According to HSE06 (partly with r2SCAN force constants) + T-matrix and Boltzmann transport, Ce at the Zn position (Ce(Zn)) in Ga1 In1 O4 Zn1 (space group R3m, rhombohedral) (ordered structure, charge state +2, phonon-carrier scattering neglected, defect concentration 1×10²⁰ cm⁻³, directionally averaged) (remark: the same calculation in r2SCAN missed its lab check on dopants that give free carriers; the real, disordered material conducts heat much less well) has a lattice thermal conductivity at 300 K (with only the defect's mass change) of 20.9 W/(m K).

According to r2SCAN + T-matrix and Boltzmann transport, Al at the C position (Al(C)) in 4H-SiC (4H polytype, Al on the hexagonal C site and relaxed off it, resembling an interstitial next to a vacancy, q = +3, 2 unpaired electrons, carrier scattering excluded, 1e20 defects/cm³) (remark: this method missed its lab check on dopants that give free carriers; the defect's scattering is probably a little low; leaves out scattering by the defect's spin or reorientation) has a lattice thermal conductivity at 300 K (perpendicular to c) of 166 W/(m K) and a lattice thermal conductivity at 300 K (along c) of 131 W/(m K).